{"formula": "CdZrCSe", "sg": "P3m1", "case": "-2% strain applied along the [0001] axis", "xc": "PBE", "remark": "without LO-TO splitting", "highest optical phonon frequency at Γ [1/cm]": 736}